First-principles data

compound, symmetry, theory, result
LaBaTlBr6, P-6, "r2SCAN, of the electrons alone", birefringence 0.028; refractive index 2.062
Hf2CAs, P63/mmc, r²SCAN, calculated band gap 0.0 eV
NaCsTe, P4/nmm, a fit to the RPA's screening (on r2SCAN's bands), inverse range of the screening 1.08 Å⁻¹
CdBa2As2, Cmc2_1, "a calculation of effective masses (r2SCAN on HSE06's structure, without spin-orbit coupling)", "hole mass in the lightest direction 0.24 mₑ; hole mass in the heaviest direction 1.28 mₑ; holes' distance to the next band at their edge 0.19 eV; electrons' least distance to the next band, among the states near their edge 0.79 eV; holes' least distance to the next band, among the states near their edge 0.13 eV; mean mass of the heavier carrier in r2SCAN 0.49 mₑ"
AgTcSc2, P4/mmm, r²SCAN, formation energy -0.3 eV/atom
Zr3RbC2O2, P6_3/mmc, r²SCAN, density 6.08 g/cm³; energy above competing phases 21 meV/atom; cohesive energy 6.74 eV/atom; states at Fermi level 0.11 per eV per atom
AlIr3Sc2, P-3m1, r²SCAN, density 12.40 g/cm³; energy above competing phases 20 meV/atom; states at Fermi level 0.02 per eV per atom
Ac2O2Te, I4/mmm, r2SCAN+rVV10, formation energy -3.3 eV/atom
Mo2TiNa2O9, P3c1, r²SCAN, static dielectric constant 42
PbRuC4N4, P2_1, "r2SCAN, of the electrons alone", birefringence 0.205; refractive index 1.917
Na2ZnGaH2, R3m, r²SCAN, formation energy -0.1 eV/atom
MgLiH3, R3c, "r2SCAN, harmonic", "lowest optical phonon at Γ (negative if imaginary) by r2SCAN 203 cm⁻¹; highest phonon at Γ without the LO shift by r2SCAN 1430 cm⁻¹; lowest phonon among the waves that double the cell (negative if imaginary) by r2SCAN 162 cm⁻¹; most imaginary phonon (negative, or 0 if there is none) by r2SCAN 0 cm⁻¹; top of the phonon spectrum by r2SCAN 1430 cm⁻¹; mean phonon frequency by r2SCAN 695 cm⁻¹"
Tl2Pd6B, Fm-3m, r²SCAN, width of the hyperbolic range of photon energy 0.00 eV; chroma C* 10; lightness L* 83; redness a* 2; yellowness b* 10; least plasma energy over polarisations 4.13 eV
NiTi2H2, I4/mmm, r²SCAN, net magnetic moment 0.2 μB/atom
BiTe2, P-3m1, r²SCAN, net magnetic moment 0.0 μB/atom
FeNbB, P-62m, r²SCAN, largest atomic moment 1.82 μB; magnetisation 0.13 T; size of the spin polarisation at Fermi level 28 %; lead of parallel spins over the best other order -128 meV per magnetic atom